MgZrInAl in Pmmm, No. 47
functional: r²SCAN
3p orbital population per Al atom (occupied states): 2.4
E$_{F}$-referenced center of mass of the occupied Al 3p partial DOS: -3.08 eV

Mn4Cu2Ga2N in P4/mmm
functional: r²SCAN
4p orbital population per Ga atom (occupied states): 2.8
E$_{F}$-referenced center of mass of the occupied Ga 4p partial DOS: -3.45 eV
2p orbital population per N atom (occupied states): 4.4
E$_{F}$-referenced center of mass of the occupied N 2p partial DOS: -6.18 eV

In$_{3}$Ga$_{4}$Sn in Pmmn, No. 59
functional: r²SCAN
4p orbital population per Ga atom (occupied states): 2.0
E$_{F}$-referenced center of mass of the occupied Ga 4p partial DOS: -3.80 eV
5s orbital population per Sn atom (occupied states): 1.6
E$_{F}$-referenced center of mass of the occupied Sn 5s partial DOS: -6.27 eV
5p orbital population per Sn atom (occupied states): 2.1
E$_{F}$-referenced center of mass of the occupied Sn 5p partial DOS: -3.32 eV

Y$_{4}$(Te$_{4}$O$_{10}$)(SO$_{4}$)$_{4}$ in P$\bar{1}$, No. 2
functional: r²SCAN
4d orbital population per Y atom (occupied states): 1.1
band center ε_4d − E$_{VBM}$ of occupied Y states: -3.48 eV
5s orbital population per Te atom (occupied states): 1.3
band center ε_5s − E$_{VBM}$ of occupied Te states: -7.61 eV
5p orbital population per Te atom (occupied states): 1.9
band center ε_5p − E$_{VBM}$ of occupied Te states: -3.63 eV

In3GaBi4 in P-43m
functional: r2SCAN+rVV10
5s orbital population per In atom (occupied states): 1.2
E$_{F}$-referenced center of mass of the occupied In 5s partial DOS: -5.36 eV
5p orbital population per In atom (occupied states): 1.8
4s orbital population per Ga atom (occupied states): 1.4
E$_{F}$-referenced center of mass of the occupied Ga 4s partial DOS: -5.41 eV
4p orbital population per Ga atom (occupied states): 1.7

SrSc$_{2}$S$_{4}$ in Cmcm, No. 63
functional: r²SCAN
3d orbital population per Sc atom (occupied states): 1.6
3p orbital population per S atom (occupied states): 5.0
band center ε_3p − E$_{VBM}$ of occupied S states: -2.15 eV

La$_{2}$AgSn$_{8}$ in P4/mmm, No. 123
functional: r²SCAN
5s orbital population per Sn atom (occupied states): 1.6
E$_{F}$-referenced center of mass of the occupied Sn 5s partial DOS: -6.99 eV
5p orbital population per Sn atom (occupied states): 2.4
E$_{F}$-referenced center of mass of the occupied Sn 5p partial DOS: -2.82 eV

C$_{13}$H$_{10}$N$_{2}$O$_{4}$ in Pc, No. 7
functional: r2SCAN+rVV10
2p orbital population per C atom (occupied states): 2.7
band center ε_2p − E$_{VBM}$ of occupied C states: -5.09 eV
1s orbital population per H atom (occupied states): 0.6
band center ε_1s − E$_{VBM}$ of occupied H states: -6.30 eV
2p orbital population per O atom (occupied states): 4.5
band center ε_2p − E$_{VBM}$ of occupied O states: -4.22 eV

Mn2(SO3)(OH)2 in Pnma
functional: r2SCAN+U
3d orbital population per Mn atom (occupied states): 5.2
band center ε_3d − E$_{VBM}$ of occupied Mn states: -2.52 eV
1s orbital population per H atom (occupied states): 0.3
band center ε_1s − E$_{VBM}$ of occupied H states: -6.97 eV
3p orbital population per S atom (occupied states): 2.1
band center ε_3p − E$_{VBM}$ of occupied S states: -6.47 eV

C$_{13}$H$_{12}$N$_{2}$O$_{4}$ in P2$_{1}$, No. 4
functional: r2SCAN+rVV10
2p orbital population per C atom (occupied states): 2.6
band center ε_2p − E$_{VBM}$ of occupied C states: -5.11 eV
1s orbital population per H atom (occupied states): 0.7
band center ε_1s − E$_{VBM}$ of occupied H states: -5.43 eV
2p orbital population per O atom (occupied states): 4.3
band center ε_2p − E$_{VBM}$ of occupied O states: -4.36 eV

CoNi$_{2}$Zn$_{3}$ in Cmmm, No. 65
functional: r²SCAN
3d orbital population per Co atom (occupied states): 7.9
E$_{F}$-referenced center of mass of the occupied Co 3d partial DOS: -2.39 eV
3d orbital population per Ni atom (occupied states): 9.1
E$_{F}$-referenced center of mass of the occupied Ni 3d partial DOS: -1.81 eV
3d orbital population per Zn atom (occupied states): 10
E$_{F}$-referenced center of mass of the occupied Zn 3d partial DOS: -7.50 eV

Sc$_{4}$C$_{2}$SbSe in P$\bar{6}$m2, No. 187
functional: r²SCAN
3d orbital population per Sc atom (occupied states): 1.7
E$_{F}$-referenced center of mass of the occupied Sc 3d partial DOS: -2.73 eV
2p orbital population per C atom (occupied states): 3.5
E$_{F}$-referenced center of mass of the occupied C 2p partial DOS: -2.09 eV
5s orbital population per Sb atom (occupied states): 1.7
E$_{F}$-referenced center of mass of the occupied Sb 5s partial DOS: -9.59 eV

Zr$_{2}$AgIn$_{5}$ in Pbam, No. 55
functional: r²SCAN
5p orbital population per In atom (occupied states): 2.1
E$_{F}$-referenced center of mass of the occupied In 5p partial DOS: -3.61 eV

LaAu8Al4 in I4/mmm
functional: r²SCAN
3p orbital population per Al atom (occupied states): 2.5
E$_{F}$-referenced center of mass of the occupied Al 3p partial DOS: -4.27 eV

La$_{2}$Pd$_{4}$SnSb$_{3}$ in P$\bar{4}$m2, No. 115
functional: r²SCAN
5p orbital population per Sb atom (occupied states): 3.5
E$_{F}$-referenced center of mass of the occupied Sb 5p partial DOS: -3.50 eV

Ba2(TeO2)(TeO3) in Pm
functional: r²SCAN
5p orbital population per Ba atom (occupied states): 5.9
band center ε_5p − E$_{VBM}$ of occupied Ba states: -12.67 eV
5s orbital population per Te atom (occupied states): 1.4
band center ε_5s − E$_{VBM}$ of occupied Te states: -10.37 eV
5p orbital population per Te atom (occupied states): 2.6
band center ε_5p − E$_{VBM}$ of occupied Te states: -4.55 eV

La$_{3}$Pt$_{4}$Ge$_{6}$ in P2$_{1}$/m, No. 11
functional: r²SCAN
5d orbital population per La atom (occupied states): 2.2
E$_{F}$-referenced center of mass of the occupied La 5d partial DOS: -2.90 eV
4f orbital population per La atom (occupied states): 0.2
E$_{F}$-referenced center of mass of the occupied La 4f partial DOS: -2.00 eV
5d orbital population per Pt atom (occupied states): 8.9
E$_{F}$-referenced center of mass of the occupied Pt 5d partial DOS: -3.99 eV

Y$_{2}$Co$_{2}$Sn in Cmmm, No. 65
functional: r²SCAN
5p orbital population per Sn atom (occupied states): 3.1
E$_{F}$-referenced center of mass of the occupied Sn 5p partial DOS: -2.31 eV

La$_{3}$IrSi$_{2}$ in Pnma, No. 62
functional: r²SCAN
5d orbital population per La atom (occupied states): 2.1
E$_{F}$-referenced center of mass of the occupied La 5d partial DOS: -2.12 eV
4f orbital population per La atom (occupied states): 0.2
E$_{F}$-referenced center of mass of the occupied La 4f partial DOS: -1.58 eV
5d orbital population per Ir atom (occupied states): 7.9
E$_{F}$-referenced center of mass of the occupied Ir 5d partial DOS: -2.86 eV

C$_{5}$H$_{9}$N$_{3}$O in P2$_{1}$/c, No. 14
functional: r2SCAN+rVV10
2p orbital population per C atom (occupied states): 2.7
band center ε_2p − E$_{VBM}$ of occupied C states: -5.46 eV
1s orbital population per H atom (occupied states): 0.6
band center ε_1s − E$_{VBM}$ of occupied H states: -6.43 eV
2p orbital population per O atom (occupied states): 4.8
band center ε_2p − E$_{VBM}$ of occupied O states: -4.03 eV

KAc2I7 in Cmmm
functional: r2SCAN+rVV10
3p orbital population per K atom (occupied states): 6.0
band center ε_3p − E$_{VBM}$ of occupied K states: -14.34 eV
6d orbital population per Ac atom (occupied states): 1.8
5f orbital population per Ac atom (occupied states): 0.5
band center ε_5f − E$_{VBM}$ of occupied Ac states: -2.30 eV
5p orbital population per I atom (occupied states): 5.3

TiTaMn in Imma, No. 74
functional: r²SCAN
3d orbital population per Ti atom (occupied states): 2.8
E$_{F}$-referenced center of mass of the occupied Ti 3d partial DOS: -1.27 eV
5d orbital population per Ta atom (occupied states): 4.2
E$_{F}$-referenced center of mass of the occupied Ta 5d partial DOS: -2.10 eV
3d orbital population per Mn atom (occupied states): 5.9
E$_{F}$-referenced center of mass of the occupied Mn 3d partial DOS: -1.87 eV

Y$_{2}$Pd$_{5}$Pt$_{5}$ in Pmmm, No. 47
functional: r²SCAN
4d orbital population per Y atom (occupied states): 1.7
E$_{F}$-referenced center of mass of the occupied Y 4d partial DOS: -3.01 eV
4d orbital population per Pd atom (occupied states): 9.3
E$_{F}$-referenced center of mass of the occupied Pd 4d partial DOS: -2.99 eV
5d orbital population per Pt atom (occupied states): 9.0
E$_{F}$-referenced center of mass of the occupied Pt 5d partial DOS: -3.36 eV

CaYAgZn in P4mm, No. 99
functional: r²SCAN
4d orbital population per Y atom (occupied states): 2.5
E$_{F}$-referenced center of mass of the occupied Y 4d partial DOS: -1.75 eV
4d orbital population per Ag atom (occupied states): 9.8
E$_{F}$-referenced center of mass of the occupied Ag 4d partial DOS: -5.09 eV
3d orbital population per Zn atom (occupied states): 10
E$_{F}$-referenced center of mass of the occupied Zn 3d partial DOS: -7.23 eV